InGaZnO4 quenched into the amorphous state at 3 K ps⁻¹, O atom (bonded to 1 In, 1 Ga and 1 Zn; 3.40 Å from the defect) at an O vacancy holding one H (charge +1; as H on metal; the missing O was bonded to 1 Ga and 2 Zn; nearest metals Ga at 1.5 Å, Zn at 2.0 Å, Zn at 2.6 Å, Ga at 2.9 Å and Ga at 2.9 Å); r2SCAN (remark: such values missed their lab check; a learned potential made the glass; includes a lasting rearrangement of the glass); ¹⁷O NMR quadrupolar coupling parameter C_Q: -4.78 MHz; EFG asymmetry parameter η: 0.75